Calculated properties

ZnRe₂O₈ (space group P-3m1, no. 164) was studied in rev-vdW-DF2, where its work function difference ΔΦ between the two faces of a free-standing layer equals 0.00 eV and its electron affinity (E_vac − E_CBM) of a single layer in vacuum equals 4.79 eV.